Computed values

[r2SCAN+rVV10 shifted to the HSE06 gap] C12H14O7 in P2_1, monoclinic: E_onset (direct absorption, α = 1/μm) = 5.38 eV, calculated E_onset − Eg = 0.00 eV, E_onset (direct absorption, α = 10/μm) = 5.42 eV, direct absorption coefficient at 589 nm = 0.00 per μm, η_max of an ideal 0.5 μm thick solar cell (direct transitions only) = 0.0 %
[r2SCAN+rVV10 shifted to the HSE06 gap] Mg3Ga2Br8 in C2/m, monoclinic: E_onset (direct absorption, α = 1/μm) = 4.12 eV, calculated E_onset − Eg = 0.09 eV, E_onset (direct absorption, α = 10/μm) = 4.59 eV, direct absorption coefficient at 589 nm = 0.00 per μm, η_max of an ideal 0.5 μm thick solar cell (direct transitions only) = 0.0 %
[r2SCAN+rVV10 shifted to the HSE06 gap] C6H9Cl3N2O5Sn in P-1, triclinic: E_onset (direct absorption, α = 1/μm) = 5.15 eV, calculated E_onset − Eg = 1.07 eV, E_onset (direct absorption, α = 10/μm) = 5.87 eV, direct absorption coefficient at 589 nm = 0.00 per μm, η_max of an ideal 0.5 μm thick solar cell (direct transitions only) = 0.0 %
[r2SCAN+rVV10 shifted to the HSE06 gap] VO2F in Pnma, orthorhombic: E_onset (direct absorption, α = 1/μm) = 4.39 eV, calculated E_onset − Eg = 0.30 eV, E_onset (direct absorption, α = 10/μm) = 4.63 eV, direct absorption coefficient at 589 nm = 0.00 per μm, η_max of an ideal 0.5 μm thick solar cell (direct transitions only) = 0.0 %
[r2SCAN shifted to the HSE06 gap] CsPO2N2H4 in P4_32_12, tetragonal: E_onset (direct absorption, α = 1/μm) = 7.08 eV, calculated E_onset − Eg = 0.72 eV, E_onset (direct absorption, α = 10/μm) = 8.07 eV, direct absorption coefficient at 589 nm = 0.00 per μm, η_max of an ideal 0.5 μm thick solar cell (direct transitions only) = 0.0 %
[r2SCAN shifted to the HSE06 gap] LaSiBO5 stillwellite in P3_1, trigonal: E_onset (direct absorption, α = 1/μm) = 7.25 eV, calculated E_onset − Eg = 0.07 eV, E_onset (direct absorption, α = 10/μm) = 7.82 eV, direct absorption coefficient at 589 nm = 0.00 per μm, η_max of an ideal 0.5 μm thick solar cell (direct transitions only) = 0.0 %
[r2SCAN shifted to the HSE06 gap] dolomite-type CaSn(BO3)2: E_onset (direct absorption, α = 1/μm) = 6.26 eV, calculated E_onset − Eg = 0.38 eV, E_onset (direct absorption, α = 10/μm) = 6.96 eV, direct absorption coefficient at 589 nm = 0.00 per μm, η_max of an ideal 0.5 μm thick solar cell (direct transitions only) = 0.0 %
[r2SCAN+rVV10 shifted to the HSE06 gap] Cs2MnSiS4 in Fddd, orthorhombic: E_onset (direct absorption, α = 1/μm) = 3.92 eV, calculated E_onset − Eg = 0.20 eV, E_onset (direct absorption, α = 10/μm) = 4.91 eV, direct absorption coefficient at 589 nm = 0.00 per μm, η_max of an ideal 0.5 μm thick solar cell (direct transitions only) = 0.1 %
[r2SCAN shifted to the HSE06 gap] K3TmSb2O6 in P-3m1, trigonal (remark: 4f levels left out): E_onset (direct absorption, α = 1/μm) = 4.27 eV, calculated E_onset − Eg = 0.50 eV, E_onset (direct absorption, α = 10/μm) = 4.40 eV, direct absorption coefficient at 589 nm = 0.00 per μm, η_max of an ideal 0.5 μm thick solar cell (direct transitions only) = 0.0 %
[r2SCAN+rVV10 shifted to the HSE06 gap] CeNdH2Br4 in P-6m2, hexagonal (remark: 4f levels left out): E_onset (direct absorption, α = 1/μm) = 4.09 eV, calculated E_onset − Eg = 0.03 eV, E_onset (direct absorption, α = 10/μm) = 6.78 eV, direct absorption coefficient at 589 nm = 0.00 per μm, η_max of an ideal 0.5 μm thick solar cell (direct transitions only) = 0.0 %
[r2SCAN shifted to the HSE06 gap] Ac2PuO6 in Pnnm, orthorhombic: E_onset (direct absorption, α = 1/μm) = 2.98 eV, calculated E_onset − Eg = 0.22 eV, E_onset (direct absorption, α = 10/μm) = 4.37 eV, direct absorption coefficient at 589 nm = 0.00 per μm, η_max of an ideal 0.5 μm thick solar cell (direct transitions only) = 2.7 %
[r2SCAN+U shifted to the HSE06 gap] Mn2SnF6 in C2/m, monoclinic: E_onset (direct absorption, α = 1/μm) = 4.27 eV, calculated E_onset − Eg = 0.16 eV, E_onset (direct absorption, α = 10/μm) = 5.43 eV, direct absorption coefficient at 589 nm = 0.00 per μm, η_max of an ideal 0.5 μm thick solar cell (direct transitions only) = 0.0 %
[r2SCAN+rVV10 shifted to the HSE06 gap] Ca(ClO4)2·4H2O in P-1, triclinic: E_onset (direct absorption, α = 1/μm) = 8.33 eV, calculated E_onset − Eg = 0.65 eV, E_onset (direct absorption, α = 10/μm) = 9.17 eV, direct absorption coefficient at 589 nm = 0.00 per μm, η_max of an ideal 0.5 μm thick solar cell (direct transitions only) = 0.0 %
[r2SCAN shifted to the HSE06 gap] ZnSiTeO6 in P-31c, trigonal: E_onset (direct absorption, α = 1/μm) = 4.83 eV, calculated E_onset − Eg = 0.27 eV, E_onset (direct absorption, α = 10/μm) = 5.77 eV, direct absorption coefficient at 589 nm = 0.00 per μm, η_max of an ideal 0.5 μm thick solar cell (direct transitions only) = 0.0 %
[r2SCAN shifted to the HSE06 gap] KGeH2F8 in P-1, triclinic: E_onset (direct absorption, α = 1/μm) = 2.76 eV, calculated E_onset − Eg = 0.01 eV, E_onset (direct absorption, α = 10/μm) = 3.04 eV, direct absorption coefficient at 589 nm = 0.00 per μm, η_max of an ideal 0.5 μm thick solar cell (direct transitions only) = 6.8 %
[r2SCAN shifted to the HSE06 gap] cerussite (PbCO3) in Pnma, orthorhombic: E_onset (direct absorption, α = 1/μm) = 5.20 eV, calculated E_onset − Eg = 0.57 eV, E_onset (direct absorption, α = 10/μm) = 5.71 eV, direct absorption coefficient at 589 nm = 0.00 per μm, η_max of an ideal 0.5 μm thick solar cell (direct transitions only) = 0.0 %
[r2SCAN shifted to the HSE06 gap] CsNaLaF5 in C2/c, monoclinic: E_onset (direct absorption, α = 1/μm) = 8.37 eV, calculated E_onset − Eg = 0.34 eV, E_onset (direct absorption, α = 10/μm) = 9.10 eV, direct absorption coefficient at 589 nm = 0.00 per μm, η_max of an ideal 0.5 μm thick solar cell (direct transitions only) = 0.0 %
[r2SCAN+rVV10 shifted to the HSE06 gap] C8H7ClN2 in C2/c: E_onset (direct absorption, α = 1/μm) = 4.31 eV, calculated E_onset − Eg = 0.01 eV, E_onset (direct absorption, α = 10/μm) = 4.61 eV, direct absorption coefficient at 589 nm = 0.00 per μm, η_max of an ideal 0.5 μm thick solar cell (direct transitions only) = 0.0 %
[r2SCAN+rVV10 shifted to the HSE06 gap] GeS2 in Ibam, orthorhombic: E_onset (direct absorption, α = 1/μm) = 3.76 eV, calculated E_onset − Eg = 0.73 eV, E_onset (direct absorption, α = 10/μm) = 4.15 eV, direct absorption coefficient at 589 nm = 0.00 per μm, η_max of an ideal 0.5 μm thick solar cell (direct transitions only) = 0.6 %
[r2SCAN shifted to the HSE06 gap] ZnCr2O7 in P2_1, monoclinic: E_onset (direct absorption, α = 1/μm) = 3.84 eV, calculated E_onset − Eg = 0.10 eV, E_onset (direct absorption, α = 10/μm) = 3.98 eV, direct absorption coefficient at 589 nm = 0.00 per μm, η_max of an ideal 0.5 μm thick solar cell (direct transitions only) = 0.2 %
[r2SCAN shifted to the HSE06 gap] Mg3TeO6 in P2_1/c, monoclinic: E_onset (direct absorption, α = 1/μm) = 5.30 eV, calculated E_onset − Eg = 0.17 eV, E_onset (direct absorption, α = 10/μm) = 5.86 eV, direct absorption coefficient at 589 nm = 0.00 per μm, η_max of an ideal 0.5 μm thick solar cell (direct transitions only) = 0.0 %
[r2SCAN shifted to the HSE06 gap] SrPbGeO5 in C2/c, monoclinic: E_onset (direct absorption, α = 1/μm) = 3.34 eV, calculated E_onset − Eg = 0.52 eV, E_onset (direct absorption, α = 10/μm) = 3.84 eV, direct absorption coefficient at 589 nm = 0.00 per μm, η_max of an ideal 0.5 μm thick solar cell (direct transitions only) = 1.7 %
[r2SCAN+rVV10 shifted to the HSE06 gap] C12H13NO5 in P-1: E_onset (direct absorption, α = 1/μm) = 3.72 eV, calculated E_onset − Eg = 0.14 eV, E_onset (direct absorption, α = 10/μm) = 3.72 eV, direct absorption coefficient at 589 nm = 0.00 per μm, η_max of an ideal 0.5 μm thick solar cell (direct transitions only) = 0.5 %
[r2SCAN+rVV10 shifted to the HSE06 gap] Li2SeBr6 in P-31m, trigonal: E_onset (direct absorption, α = 1/μm) = 3.00 eV, calculated E_onset − Eg = 0.02 eV, E_onset (direct absorption, α = 10/μm) = 3.02 eV, direct absorption coefficient at 589 nm = 0.00 per μm, η_max of an ideal 0.5 μm thick solar cell (direct transitions only) = 4.6 %